Ir3WV (space group P-1)
functional: r²SCAN
nearest-neighbour V–Ir distance: 2.64 angstrom
nearest-neighbour W–Ir distance: 2.66 angstrom

HgCuCsF6 (space group Imma)
functional: r²SCAN
energy separation to the next valence band of the same spin: 0.46 eV

BaSrMgZn (space group F-43m)
functional: r²SCAN
nearest-neighbour Ba–Zn distance: 3.59 angstrom
nearest-neighbour Sr–Mg distance: 3.59 angstrom

Zn2TaTi (space group P4/mmm)
functional: r²SCAN
interband ε2 at 0.5 eV: 33
interband ε2 at 0.75 eV: 27
interband ε2 at 1 eV: 21
interband ε2 at 1.25 eV: 22
interband ε2 at 1.5 eV: 20
interband ε2 at 2 eV: 17

Ca10(O2)(PO4)6 (space group P-3)
functional: r²SCAN
elastic tensor component C15: -1.1 GPa

SnNi2Ba (space group Pmmn)
functional: r²SCAN
net magnetic moment μ: 0.04 μB per atom

In2Pt4Sr3 (space group C2/m)
functional: r²SCAN
volume-normalised absorption cross-section of a small spherical particle in water over 400–700 nm: 25 μm²/μm³
volume-normalised absorption cross-section of a small spherical particle in water over 700–1350 nm: 7.0 μm²/μm³

In5RhTb (space group P4/mmm)
functional: r²SCAN
Drude plasma frequency: 4.87 eV
rms Fermi velocity ⟨v_F²⟩^(1/2): 8.36 ×10⁵ m/s
λ × ρ0: 18.5 ×10⁻¹⁶ Ω m²
minimum plasma frequency: 3.86 eV
plasma frequency along the direction where it is highest: 5.30 eV
resistivity × MFP along the best axis: 15.8 ×10⁻¹⁶ Ω m²